DFT results

Within DFT-HSE06, Ge on Al's site next to O on N's site in wurtzite AlN (P63mc) (charge -1, spin 1/2, about C1 symmetry, nucleus: N with 3 Al at 1.82 to 1.84 Å, 2.33 Å from the atom with the most spin) (remark: this charge is never the stable one) is found to have a net p spin on the atom (in its PAW sphere) of 0.078 electrons.
Cr diffusing by the vacancy mechanism in VN (vanadium nitride) (P-6m2) (on V's site, paired with a vacancy of V) was studied in optB86b-vdW on r2SCAN geometries (remark: the same calculation in r2SCAN missed its lab check), where its activation energy of diffusion at a fixed vacancy concentration equals 2.74 eV.
Within DFT-PBEsol, amorphous Mo$_{60}$Si$_{15}$C$_{25}$ (a-Mo$_{60}$Si$_{15}$C$_{25}$) (melt-quenched) (remark: some light atoms bonded to each other; a learned potential made the glass) is found to have a density of states at the Fermi level of 0.55 states/(eV atom).
Within rev-vdW-DF2, atomic F on the Si-terminated C49-TiSi2(021) surface (axes a < c < b, the most weakly bound atom of an adsorbed layer of 9.8 F atoms/nm² (8 per cell), with the others left on the surface, most stable site) (remark: the real surface would probably be partly covered by its own adatoms) is found to have a vibrational frequency of F in the fixed host (lowest of three modes) of 241 cm⁻¹, a vibrational frequency of F in the fixed host (middle of three modes) of 308 cm⁻¹ and a vibrational frequency of F in the fixed host (highest of three modes) of 488 cm⁻¹.
Within ωB97X-D3(BJ), the gas-phase conversion of Ti(OH)$_{3}$F to Ti(OH)$_{4}$ via protonolysis by H$_{2}$O with release of HF is found to have a Ti-F distance (reacting bond in the first reactant) of 1.78 Å, a Ti-F Mayer bond order (reacting bond in the first reactant) of 0.90, a Hirshfeld charge on the Ti in the first reactant of 0.73 e, a H-O distance (reacting bond in the second reactant) of 0.96 Å and a H-O Mayer bond order (reacting bond in the second reactant) of 1.00.
Within rev-vdW-DF2, the band of the antisymmetric deformation of CH3 bonded to N (the lower in wavenumber of 2 such; one mode per cell) at the reacting site after the step SiMe3* → SiMe2* + Me* (earlier: SiMe3(NMe2) dissociates at its bond to NMe2) on clean Ir(111) surface (1.0 nm² cell) (remark: not checked against measurements; the product may have lower forms) is found to have an infrared intensity (per cell, field normal to the surface) of 0.0 km/mol.
The etch step *TaOCl + *Cl → TaOCl2(g) (the Ta is an adatom, and takes Cl from the terrace) on Ta(110) with 3.3 Cl/nm² on the terrace (1.23 nm² cell) was studied in r2SCAN+rVV10 (remark: not checked against measurements), where its reaction energy (to the adsorbed products, before desorption) equals 0.67 eV and its reaction energy (to the adsorbed product in its lowest form found) equals 0.59 eV.
the gas-phase dissociation SbCl3(PMe3) → SbCl3 + PMe3 was studied in B2GP-PLYP-D3(BJ)//ωB97X-D3(BJ) (remark: not checked against measurements), where its bond dissociation energy at 0 K equals 0.75 eV.
the Ge-Ge bond of GeH(OH)$_{2}$-GeH$_{3}$, a cluster model of Ge, cleaved in water by acid hydrolysis with H$_{3}$O⁺ (3 further explicit waters, etchant at 1 mol/L, direct path with no adduct) was studied in LC-ωPBE-D3(BJ)/SMD//B3LYP-D4 (remark: this method missed its lab check; probably too high, as the hydronium must stay beside the bond; ωB97M-V's barriers for Ge and SiGe are far above those from measured etch rates), where its Gibbs energy barrier at 25 °C (largest rise from the reactants or any minimum reached first) equals 209.5 kJ/mol and its log10 of the Eyring rate per bond in s⁻¹ (25 °C, 1 mol/L of etchant) equals -23.9.
Within HISS, O interstitial in amorphous In-Ga-Zn-O (In:Ga:Zn = 10:1:1) (at a site where it rests at charge 0 as a peroxide ion, with O bonded to Ga at 1.86 Å, In at 2.40 Å, and O bonded to Zn at 2.19 Å, In at 2.20 Å, In at 2.22 Å) (remark: a learned potential made the glass; not checked against measurements, and a related check on crystals missed; a single hole may be bound too weakly; one site in one model; a lower form exists) is found to have a transition level below conduction band (-1/-2) of 1.13 eV and a transition level above valence band (-1/-2) of 2.03 eV.
the gas-phase ligand exchange TiH(N(CH3)2)2Cl + SiH4 → TiH2(N(CH3)2)2 + SiH3Cl was studied in r2SCAN-D4//ωB97X-D3(BJ) (remark: not checked against measurements), where its reaction enthalpy at 298 K equals 141.8 kJ/mol.
An H atom (of a hydroxyl; nearest O at 1.025 and 1.49 Å; its O has Ga at 1.99 Å (which has 4 O), In at 2.25 Å (5 O), In at 2.30 Å (6 O)) at interstitial H (charge -1; as a hydroxyl; nearest metals In at 2.6 Å, In at 2.7 Å, Ga at 2.7 Å, In at 2.8 Å and In at 3.0 Å) in amorphous oxide with a metal composition of In:Ga:Zn = 2:1:2 was studied in DFT-r2SCAN (remark: such values missed their lab check, which had only other elements; a learned potential made the glass; it may ionize in a larger cell; metals trap two of the electrons, and in HSE06 such forms are almost never as stable as charge +1; includes a lasting rearrangement of the glass), where its quadrupole coupling C_Q of ²H equals 0.141 MHz and its field-gradient asymmetry η equals 0.12.
Within DD-PBE0 on HSE06 geometries, the Ge-Ge pair (Ge$_\text{Zr}$–Ge$_\text{Zr}$) in monoclinic zirconium dioxide (P2$_{1}$/c) (charge -1, spin 1/2, about C1 symmetry, nucleus: Ge with 5 O at 1.85 to 1.97 Å, part of the defect, 4.15 Å from the atom with the most spin) (remark: this charge is never the stable one; the isotropic part lacks core polarization) is found to have an isotropic ⁷³Ge hyperfine coupling a of -2.83 MHz and an axial ⁷³Ge hyperfine coupling b (A∥ = a + 2b) of -0.07 MHz.
Within DFT-r2SCAN, the Sr-Ta pair (Sr$_\text{Hf}$–Ta$_\text{Hf}$) in ordered Hf$_{0.5}$Zr$_{0.5}$O$_{2}$ (Pc) (an ordered alloy, in its lowest form at each charge) (remark: not checked against measurements) is found to have a lowest principal value of the elastic dipole (positive if it expands the crystal) (charge -1, Fermi level at the valence band top) of 11.1 eV, a middle principal value of the elastic dipole (positive if it expands the crystal) (charge -1, Fermi level at the valence band top) of 13.9 eV and a highest principal value of the elastic dipole (positive if it expands the crystal) (charge -1, Fermi level at the valence band top) of 19.7 eV.
the CH$_{3}$/RhAl(110) adsorption system (Al/Rh-terminated, precovered with 15.8 Rh atoms nm⁻²) (1.01 nm² cell) was studied in rev-vdW-DF2, where its shortest bond from adsorbate C to surface Rh equals 2.18 Å, its shortest bond from adsorbate H to surface Rh equals 2.02 Å and its longest C-H bond length within the adsorbate equals 1.14 Å.
interstitial O in amorphous In-Zn oxide (In:Zn = 5:1) (at a site where it rests at charge 0 as a peroxide ion, with O bonded to Zn at 2.02 Å, Zn at 2.04 Å, In at 2.26 Å, and O bonded to In at 2.14 Å, In at 2.15 Å, Fermi level at the conduction band minimum, against ½O2) was studied in DFT-r2SCAN (remark: a learned potential made the glass; not checked against measurements, and a related check on crystals missed; one site in one model; in a larger cell the conduction band may take its electrons; includes a lasting rearrangement of the glass), where its formation energy (charge -2) equals 0.20 eV.